Computed values

vapor-phase conversion of RhCl3 into RhH(NH2)Cl3 via NH3 oxidative addition
functional: transition-state theory with Eckart tunneling on PW6B95-D3(BJ)//ωB97X-D3(BJ)
remark: the same calculation in ωB97M-V missed its lab check on rates; a ground state's spin is unsure; needs a change of spin, so may be far slower; may be far slower at low pressure; the pair may be trapped as a complex
log10 of the rate constant in cm³ molecule⁻¹ s⁻¹ (100 °C, triplet path, high-pressure limit): -21.6
log10 of the rate constant in cm³ molecule⁻¹ s⁻¹ (200 °C, triplet path, high-pressure limit): -19.8
log10 of the rate constant in cm³ molecule⁻¹ s⁻¹ (300 °C, triplet path, high-pressure limit): -18.6
log10 of the rate constant in cm³ molecule⁻¹ s⁻¹ (400 °C, triplet path, high-pressure limit): -17.7

gaseous (SiF3)2O⁺, doublet, cation of: hexafluorodisiloxane
functional: ωB97X-D3(BJ)
shortest Si-F bond length: 1.539 Å
longest Si-F bond length: 1.546 Å
Si-O bond length: 1.779 Å

the reaction CCCCC* → CCCC* + C* on Si-terminated Mo3Si(110)
functional: rev-vdW-DF2
remark: not checked against measurements
reaction energy (each species adsorbed separately): 0.97 eV

amorphous InGaZnO4 with an amorphous SiO2 overlayer, interstitial H (charge +1; 1.8 Å into the amorphous SiO2 from the interface; nearest its centre are H at 0.0 Å, O at 1.0 Å and O at 1.8 Å) in a stack
functional: PBEsol on HSE06 geometries
remark: atoms' shifts narrowly missed their lab check; one small model of the interface; includes a wider rearrangement of the stack
initial-state Si 2p binding-energy shift caused by the defect (one atom 2.7 Å from the defect's centre): 0.45 eV
initial-state In 3d binding-energy shift caused by the defect (one atom 2.9 Å from the defect's centre): 0.69 eV
initial-state O 1s binding-energy shift caused by the defect (one atom 3.0 Å from the defect's centre): 0.51 eV
initial-state O 1s binding-energy shift caused by the defect (one atom 3.1 Å from the defect's centre): 0.58 eV
initial-state O 1s binding-energy shift caused by the defect (one atom 3.2 Å from the defect's centre, the 3rd highest in value of 3 sorts there): 0.25 eV
initial-state O 1s binding-energy shift caused by the defect (one atom 3.2 Å from the defect's centre, the 2nd highest in value of 3 sorts there): 0.55 eV

gas-phase dissociative electron attachment e⁻ + AsMe2(NHMe) → AsMe2 + NHMe⁻
functional: PBE0-D3(BJ)//ωB97X-D3(BJ)
remark: not checked against measurements
thermochemical threshold energy at 0 K: 2.28 eV

amorphous In2O3 (a-In2O3), In atom (neighbours O at 2.08, 2.16, 2.21, 2.21, 2.23 and 2.27 Å; nearest metal In at 3.23 Å), defect-free, quenched sample 2
functional: r²SCAN ΔSCF
remark: not checked against measurements; a learned potential made the glass
core-level In 3d binding-energy shift (relative to its element's mean in the defect-free film): -0.08 eV

chlorine-covered silicon (001)-2×1 surface with its in-plane lattice parameter changed by −1.5%, reaction C (second layer) + Si (top layer) → C (top layer) + Si (second layer) (direct exchange between the top two layers; the two bonded atoms swap places directly, with no adatom or vacancy to help), 2.29 nm² cell
functional: transition-state theory on r²SCAN+rVV10
remark: not checked against measurements
log10 of the rate constant of crossing the barrier in s⁻¹ (400 °C): -12.2
log10 of the rate constant of crossing the barrier in s⁻¹ (600 °C): -6.3
log10 of the rate constant of crossing the barrier in s⁻¹ (800 °C): -2.6
log10 of the rate constant of crossing the barrier in s⁻¹ (1000 °C): -0.1

a-SiO2 with an OH site density of 4.1 sites/nm², reaction C2H5O* → C2H4 + OH* at a full inhibitor layer of ethanol (bound by EtOH + OH* → C2H5O* + H2O; 3.4 per nm²), 1.45 nm² cell
functional: HSE06-D3(BJ)//r²SCAN+rVV10
remark: r2SCAN+rVV10 missed its lab check on layers' densities and losses; one patch of a glass that a learned potential made; the slab has a lower form
activation barrier: 2.68 eV
reaction energy (to the adsorbed products): 0.58 eV
reaction energy (to the separated products): 1.05 eV
desorption energy of the gaseous product: 0.46 eV

(112) tetragonal WSi2 surface (space group I4/mmm), outer planes as cut: W/Si/Si/W at depths of 0.0/0.7/1.3/2.0 Å, axes: 3.2 × 3.2 × 7.9 Å
functional: rev-vdW-DF2
remark: not checked against measurements
work function: 4.13 eV
experimental value: WSi2 (I4/mmm): work function = 4.7 eV (approximate mid-value of reported values)

H2S adsorbed on silicon (100)-(2×1) with one OH and one H on every dimer, the OH groups lined up on the same side of the row, coverage 0.85 per nm², intact
functional: HSE06-D3//r²SCAN+rVV10
remark: not checked against measurements
adsorption energy (negative if bound): -0.47 eV

elementary step Al(C2H5)3F* + TiF3* → Al(C2H5)2F* + Ti(C2H5)F3* on Al-terminated Al3Ti(110)
functional: r²SCAN+rVV10//rev-vdW-DF2
remark: the same calculation in rev-vdW-DF2 missed its lab check; may include the slab's own magnetism; no saddle was found on the path
energy of the proposed path's top above the separately adsorbed reactants: 0.17 eV

non-crystalline As2Se3, reaction As-Se + H2O → As-OH + H-Se of one molecule with one As-Se bond, at one 2.4 Å bond picked as typical, with the attacked As bonded to 3 Se, and the leaving Se to 1 Se and 1 As at an angle of 97° to the bond, at the transition state
functional: r²SCAN+rVV10
remark: a learned potential made the glass
imaginary wavenumber with the rest of the glass held still: 725 cm-1
distance from the attacked As to the leaving Se: 3.44 Å
distance from the attacked As to the molecule's O: 1.96 Å
distance from the molecule's O to the transferred H: 1.23 Å
distance from the leaving Se to the transferred H: 1.75 Å

bare (0001) face of ruthenium, reaction Hf(OtBu)4 → C16H35HfO4* + H* (by C-H scission; Hf(OtBu)4 = tetrakis(tert-butoxo)hafnium), 1.57 nm² cell
functional: r²SCAN+rVV10
C-H distance at the transition state (a bond that the reaction breaks): 1.55 Å
lower bound on the transition state's imaginary frequency: 1004 cm-1
zero-point correction to the transition-state energy (relative to the separated reactants): -0.23 eV

Y + Ta system (two neutral atoms in free space), lowest electronic state found, spin-unrestricted
functional: scalar-relativistic Hartree-Fock
remark: unlike r2SCAN's
net number of unpaired spins (2.2 Å apart): 6

SiH3F* → SiH2F* + H* on Mo(110)
functional: harmonic transition-state theory on r²SCAN+rVV10//rev-vdW-DF2
remark: the same calculation in rev-vdW-DF2 missed its lab check on barriers; it probably has a faster way to split
log10 of the forward rate constant in s⁻¹ (200 °C): 12.8
log10 of the forward rate constant in s⁻¹ (300 °C): 12.8
log10 of the forward rate constant in s⁻¹ (400 °C): 12.8
log10 of the backward rate constant in s⁻¹ (300 °C, per site at unit coverages): 8.3
log10 of the reaction probability per collision from the gas (300 °C): 0.0

vacuum-separated ZrO2 (011) slab containing 8 cation layers and constructed from the monoclinic structure (space group P21/c), with 4 H2O taken up on each face per 38 Å² cell
functional: LDA on r²SCAN+rVV10 geometries
remark: not checked against measurements
energy relative to the bulk monoclinic (P21/c) phase and free H2O at 0 K: -291.6 meV per cation

the reaction Al(Me-amd)(C2H5)2* → Al(Me-amd)(C2H5)* + C2H5* on Al-terminated RuAl(100), Me-amd: N,N'-dimethylacetamidinate
functional: harmonic transition-state theory on RPBE//rev-vdW-DF2
log10 of the forward rate constant in s⁻¹ (200 °C): 5.0
log10 of the forward rate constant in s⁻¹ (300 °C): 6.2
log10 of the forward rate constant in s⁻¹ (400 °C): 7.1
log10 of the backward rate constant in s⁻¹ (300 °C, per site at unit coverages): 2.6
log10 of the reaction probability per collision from the gas (300 °C): -17.0

cubic GaAs (space group F-43m), C on As's site at the perfect screw dislocation, Burgers vector 1/2⟨110⟩, line along ⟨110⟩, core structure: glide set, reconstructed with a double period, one defect per 16.0 Å of line
functional: r²SCAN
remark: this method missed its lab check in Si
binding energy to the dislocation (positive if they attract, charge -1): 0.26 eV

a free-standing (-111) film of 5 cation layers cut from monoclinic (P21/c) HfO2, with 5 H2O taken up on each face per 44 Å² cell
functional: r²SCAN on r²SCAN+rVV10 geometries
remark: the same calculation in r2SCAN+rVV10 missed its lab check
surface energy (mean of both faces, relative to the crystal and free H2O at 0 K): -0.69 J/m2
energy change from the bare film (per H2O taken up, negative if favorable): -1.061 eV

the gas-phase ion-pair formation e⁻ + IrF2Cl → IrF2⁺ + Cl⁻ + e⁻
functional: PBE0-D3(BJ)//ωB97X-D3(BJ)
remark: not checked against measurements
thermochemical threshold energy at 0 K: 9.54 eV

β-Si3N4(0001) surface with 6.0 NH2/nm² and 6.0 NH/nm², reaction N-H* + SiH3(NMe2) → N-SiH3* + HNMe2 (first ligand exchange), 1.50 nm² cell
functional: RPBE//r²SCAN+rVV10
remark: r2SCAN+rVV10 missed its lab check on barriers
activation barrier (from the adsorbed state): 1.47 eV
transition-state energy (relative to the separated reactants): 1.63 eV
reverse barrier (from the adsorbed products): 1.31 eV
overall barrier (largest rise from any state to a later one, desorption included): 1.63 eV

the aqueous cleavage of the Ge-Ge bond of Ge(GeH3)(OH)2-GeH3 (a cluster model of germanium) by HCl, 3 further explicit waters, etchant at 1 mol/L, its parts already together, an alternative to the lowest path found, direct path with no adduct
functional: ωB97M-V/SMD//B3LYP-D4
remark: this method missed its lab check; ωB97M-V's barriers for Ge and SiGe are far above those from measured etch rates
Gibbs energy barrier at 25 °C (largest rise from the reactants or any minimum reached first): 133.9 kJ/mol

rock-salt ZrC (space group Fm-3m)
functional: optB88-vdW//rev-vdW-DF2
remark: not checked against measurements
harmonic free energy of formation at 200 °C: -0.970 eV/atom
harmonic free energy of formation at 300 °C: -0.966 eV/atom
harmonic free energy of formation at 400 °C: -0.962 eV/atom

perovskite SrZrO3, (001) film at -3% biaxial strain, space group P21/m, pseudocubic axes a ≤ b
functional: PBEsol
remark: not checked against measurements
lattice constant a: 3.967 Å
lattice constant b: 3.967 Å
lattice constant c: 4.190 Å
volume per formula unit: 65.93 Å³
mean bond angle at the anions that join octahedra: 153.8 degrees
largest deviation of a cell angle from 90°: 0.2 degrees